Calculations on Ra₂AcBiO₆ (radium actinium bismuth oxide) in No. 148 with DFT (r2SCAN) yield an E_f of -2.51 eV per atom.
Calculations on Nb₄VGe₃ (niobium vanadium germanide) in No. 140 with DFT (r2SCAN) yield a volume scaling exponent of the magnetic moment of 6.94 and a bulk modulus under hydrostatic loading of 183 GPa.